DFT results

When Ti2Nb3S2 (I4/mmm) is calculated with r2SCAN meta-GGA, the magnetization M is 0.00 μB/atom. We ran r2SCAN+rVV10 on Cd2MgSSe2 (Cmc21) and found that its magnetization M is 0.00 μB/atom. We ran r2SCAN meta-GGA on LiSr2TaN3F (Pbca) and found that its magnetization M is 0.00 μB/atom. We ran r2SCAN+D4 on ClCu3O (Cmme) and found that its magnetization M is 0.00 μB/atom. When Hf2TiW3 (P63/mmc) is calculated with r2SCAN meta-GGA, the magnetization M is 0.00 μB/atom. When Mo4O12Tl3 (R-3) is calculated with r2SCAN+U, the magnetization M is 0.00 μB/atom. When sodium bismuth disulfide (Fd-3m) is calculated with r2SCAN meta-GGA, the magnetization M is 0.00 μB/atom. When calcium fluosilicate (Pn-3) is calculated with r2SCAN meta-GGA, the magnetization M is 0.00 μB/atom. We ran DFT (PBEsol) on AsBi3C6In4Ti4Zr8 (P-3m1) and found that its magnetization M is 0.00 μB/atom. When scandium oxyiodide (C2/m) is calculated with HSE06 hybrid DFT, the magnetization M is 0.00 μB/atom. We ran r2SCAN meta-GGA on AgOsO3 (R-3c) and found that its magnetization M is 0.00 μB/atom. When Zr4Ni4SnGe3 (P-43m) is calculated with r2SCAN+rVV10, the magnetization M is 0.00 μB/atom. When V2O5 (P1) is calculated with r2SCAN+rVV10, the magnetization M is 0.00 μB/atom. When CdMg2Se2Te (Cmc21) is calculated with r2SCAN+rVV10, the magnetization M is 0.00 μB/atom. When OSc3 (R-3m) is calculated with r2SCAN meta-GGA (remark: the magnetic order is undecided), the magnetization M is 0.34 μB/atom. We ran r2SCAN meta-GGA on AgNb3O10Pb2 (P3m1) and found that its magnetization M is 0.00 μB/atom. We ran r2SCAN meta-GGA on cadmium metaarsenate (P-31m) and found that its magnetization M is 0.00 μB/atom. When La3Ir2Zn (Pnma) is calculated with r2SCAN meta-GGA, the magnetization M is 0.00 μB/atom. When GaS (R-3m) is calculated with r2SCAN+rVV10, the magnetization M is 0.00 μB/atom. We ran r2SCAN+D4 on 2H-molybdenum(IV) telluride (P63/mmc) and found that its magnetization M is 0.00 μB/atom. When HgTe2Zn (I-42d) is calculated with r2SCAN+rVV10, the magnetization M is 0.00 μB/atom. We ran r2SCAN+rVV10 on Cd2MgTe4Zn (I-42m) and found that its magnetization M is 0.00 μB/atom. We ran r2SCAN+rVV10 on Ba3Pb6Te2Se7 (P-31m) and found that its magnetization M is 0.00 μB/atom. When AlAuO5Y2 (P-6m2) is calculated with r2SCAN meta-GGA, the magnetization M is 0.00 μB/atom. We ran DFT-LDA on AlIr2Ta (I4/mmm) and found that its magnetization M is 0.00 μB/atom. When Ti2FeSi2 (C2/m) is calculated with r2SCAN meta-GGA, the magnetization M is 0.00 μB/atom. When Be4PoTe3 (P-43m) is calculated with r2SCAN+rVV10, the magnetization M is 0.00 μB/atom. When Br6In2Th (C2/c) is calculated with r2SCAN+rVV10, the magnetization M is 0.00 μB/atom. We ran r2SCAN meta-GGA on cadmium aluminum sulfide (Pnma) and found that its magnetization M is 0.00 μB/atom. When CuS2Sc (P3m1) is calculated with r2SCANh, the magnetization M is 0.00 μB/atom. We ran r2SCAN+U on CoMnO2 (I-42d) and found that its magnetization M is 0.50 μB/atom. When Zr15Ni16Sn14Sb2 (I-42m) is calculated with r2SCAN meta-GGA (remark: the magnetic order is undecided), the magnetization M is 0.01 μB/atom.